Simulation summary

GaN, defect pair of a Ge atom occupying a Ga lattice site and a Ga vacancy, charge -1, spin 1/2, about Cs symmetry, nucleus: Ga with 4 N at 1.92 to 1.98 Å, 1.92 Å from the atom with the most spin, mean of 2 alike by PBEsol on HSE06 geometries -> quadrupole coupling eQVzz/h of ⁶⁹Ga 15.6 MHz, net spin on the atom (in its Voronoi cell) -0.003 electrons